When the 180° domain wall on (100) in polar orthorhombic (Pca21) HfO2 (with the tetragonal pattern kept and the polar layers shifted by half a cell, at -1% biaxial strain across the polar axis) is calculated with r²SCAN+rVV10 (remark: not checked against measurements; the functionals may have ended in unlike forms of the wall), the wall energy is 543.8 mJ/m².